Computed values

r²SCAN+rVV10 run on monoclinic Co1 Ga1 Zr2(010) surface (P21/m, #11), 7.5 Å thick film finished: work function = 3.96 eV
DFT (r2SCAN) run on orthorhombic Mg2 Ra1 S3(010) surface (Immm, #71), 7.8 Å thick film finished: ionization energy = 4.67 eV
DFT (r2SCAN) run on orthorhombic Cu1 Sc3 (Immm, #71) finished: density of states within about 0.2 eV of the Fermi level = 1.012 states/eV per atom, mean Fermi velocity = 2.469 10⁵ m/s
LAK run on Ca2PtAl3 (R-3m) finished: density of states within about 0.4 eV of the Fermi level = 0.420 states/eV per atom
MACE-MPA-0 (machine-learned potential) run on orthorhombic Hg1 K1 Sn1 Te4 Tl1 (I222, #23) finished: highest zone-centre vibration of the computed cell = 162.7 cm⁻¹, energy of mixing from Tl2HgSnTe4 and K2HgSnTe4 in the I-42m structure = -3.920 meV/atom
DFT-PBEsol run on rhombohedral Hf1 N4 Ti1 V2(11-20) surface (R3m, #160), 6.0 Å thick film finished: work function = 3.49 eV
DFT (r2SCAN) run on monoclinic Ba1 O6 Sr5(010) surface (C2/m, #12), 16.5 Å thick film finished: ionization energy = 3.17 eV
sX-LDA run on vacancy-ordered double perovskite Rb2ZrCl6(111) surface (Fm-3m, #225), 17.5 Å thick film finished: calculated smallest direct gap = 4.671 eV
DFT (r2SCAN) run on monoclinic Co1 Si2 Ta2 (C2/m, #12), Mn dopant on a Co site (MnCo), substituted fraction x = 1/6 finished: density of states within about 0.4 eV of the Fermi level = 0.491 states/eV per atom
r²SCAN+D3(BJ) run on monoclinic ordered In0.375Ga0.625N (Cm, #8), Zn dopant on an In site (ZnIn) (site 2 of 3), substituted fraction x = 1/6 finished: calculated widest gap near the Fermi level = 1.250 eV, calculated gap between filled and empty levels = 0.000 eV
DFT (LDA) run on tetragonal Cu2 Sc2 Sn1 (P4/mbm, #127) (remark: doubtful: it includes the strain energy of another functional's geometry) finished: formation energy = -0.46 eV/atom
r²SCAN+rVV10 run on trigonal ordered CdS0.25Se0.75 (P3m1, #156), Ga dopant on a Cd site (GaCd) (site 3 of 8), substituted fraction x = 1/24 finished: substitution energy = 1.02 eV
DFT-PBEsol run on RaCrS2, (001) film, about 9 Å thick (on the ordered crystal's own axes), with Se for the outermost S finished: density of states within about 0.2 eV of the Fermi level = 0.146 states/eV per atom, spin polarisation near the Fermi level = 70.95 %, largest spin moment on one atom = 3.321 μB
HSEsol run on tetragonal Ag1 Cu1 Hg1 Sn1 Te4 (I-4, #82) finished: calculated gap between filled and empty levels = 0.193 eV
HISS run on monoclinic LaTaO4, Sn dopant on a Ta site (SnTa), 12.5% Sn substitution finished: calculated widest gap near the Fermi level = 3.122 eV, calculated gap between filled and empty levels = 2.947 eV, net spin moment of the cell = 1 μB, largest spin moment on one atom = 0.835 μB
mBEEF run on tetragonal Au4 In1 Zn3 (P4/mmm, #123), neutral Zn antisite on the Au site (ZnAu), 32-atom cell, μi = μi(pure element) (remark: doubtful: it includes the strain energy of another functional's geometry) finished: formation energy = 0.29 eV
DFT-PBEsol run on cubic Au3 In4 (I-43d, #220), Hg dopant on an Au site (HgAu), substituted fraction x = 1/12 finished: substitution energy = 0.41 eV
DFT-PBEsol run on rhombohedral Nd1 O2 Rb1 (R-3m, #166) finished: density of states within about 0.2 eV of the Fermi level = 1.137 states/eV per atom, mean Fermi velocity = 0.855 10⁵ m/s, spin polarisation near the Fermi level = 100 %, largest spin moment on one atom = 2.840 μB
mBEEF run on Nb6RuIn (Pm-3) finished: density of states within about 0.4 eV of the Fermi level = 0.750 states/eV per atom
hybrid DFT (HSE06) run on Fe3Co4Pt (I4/mmm), neutral Pt-on-Co antisite, 32-atom cell finished: density of states within about 0.4 eV of the Fermi level = 0.299 states/eV per atom, spin polarisation near the Fermi level = -31.21 %, net spin moment of the cell = 66.22 μB, largest spin moment on one atom = 3.434 μB
PET-OMat-S (machine-learned potential) run on tetragonal Hf2 Ir1 Mn1(110) surface (P4/mmm, #123), 4.5 Å thick film finished: surface energy = 1.83 J/m2
hybrid DFT (HSE06) run on SrInBi2 (P4/mmm), neutral Bi vacancy, 32-atom cell finished: density of states within about 0.4 eV of the Fermi level = 0.411 states/eV per atom
MACE-MPA-0 (machine-learned potential) run on orthorhombic Ge3 Ni1 Pt2 Zr3 (Imm2, #44) finished: formation energy = -0.90 eV/atom
DFT (r2SCAN) run on trigonal Mo2 N4 Nb1 Ru1 (P3m1, #156), neutral Ru antisite on the Mo site (RuMo) (site 2 of 2), 32 atoms/cell finished: mean outward shift of the defect site's first shell of neighbours = 0.045 Å, largest shift of a host atom = 0.242 Å
DFT (r2SCAN) run on SrBeSbH (P3m1), (11-20) surface, 8.4 Å film finished: electron affinity = 2.94 eV
hybrid DFT (HSE06) run on tetragonal Bi1 Ca2 F1(001) surface (P4/nmm, #129), 8.8 Å thick film finished: calculated band gap = 1.50 eV
rMGGAC run on monoclinic Hf1 Mo1 Sb4(010) surface (Cm, #8), 9.0 Å thick film finished: work function = 4.45 eV
hybrid DFT (HSE06) run on monoclinic Ba1 Li2 S1 Se3 Si1 (Cm, #8), As dopant on a S site (AsS), substituted fraction x = 1/8 finished: calculated widest gap near the Fermi level = 1.522 eV, calculated gap between filled and empty levels = 1.023 eV, net spin moment of the cell = 1 μB, largest spin moment on one atom = 0.348 μB
hybrid DFT (HSE06) run on BaSr2Zn (P4mm), (110) surface, 11.4 Å film finished: calculated band gap = 0.00 eV
hybrid DFT (HSE06) run on tetragonal Ga5 Mn2(100) surface (P4/mbm, #127), 4.3 Å thick film (remark: doubtful) finished: spin polarisation near the Fermi level = -13.90 %
DFT-PBEsol run on tetragonal Hg1 Mg1 P4 Si2 (I-4, #82), Ag dopant on a Hg site (AgHg), substituted fraction x = 1/5 finished: substitution energy = 0.64 eV
DFT (r2SCAN) run on tetragonal Ag1 Zr4(101) surface (I4/m, #87), 10.7 Å thick film (remark: doubtful: it includes the strain energy of another functional's geometry) finished: surface energy = 1.88 J/m2